First-principles data

Calculations on TiPt5Si (space group P4/mmm) with DFT (r2SCAN) yield a mean atomic volume of 15.2 Å³/atom.

With DFT (r2SCAN), we obtain for Be2Si2SbAs3 (space group Pc, monoclinic) a mean atomic volume of 20.3 Å³/atom.

With DFT (r2SCAN), we obtain for Sr2Pt8As (space group Amm2, orthorhombic) a mean atomic volume of 19.1 Å³/atom.

With r2SCAN+rVV10, we obtain for NaIn3Se3 (space group Pnnm, orthorhombic) a mean atomic volume of 26.7 Å³/atom.